Calculated properties

Task: estimate the RPBE//rev-vdW-DF2 result for the reaction NH* → H* + N* on Mo/Si-terminated tetragonal MoSi2(110).
Answer: intrinsic activation energy of the surface step, from the adsorbed reactant 1.44 eV

Q: What does r2SCAN ΔSCF on r2SCAN+rVV10 geometries give for a C atom (bonded to O and Co; C-O 1.16 Å, C-Co 1.72 Å) of intact adsorbed dicobalt hexacarbonyl tert-butylacetylene on clean surface of InGaZnO4 in the amorphous phase (coverage 0.86 per nm²) (remark: its lab check passed, but had no case like this; one small patch, and a learned potential made the glass; less sure, as electrons probably drifted into a level that the hole pulls down)?
A: The C 1s XPS peak position on a binding-energy scale zeroed at the adsorbate-free surface's vacuum level and calibrated with one measured line is 293.29 eV.